Task: estimate the DFT (PBEsol) result for α-CdSO4 [Pmn21, orthorhombic].
Answer: elastic Debye temperature 342.0 K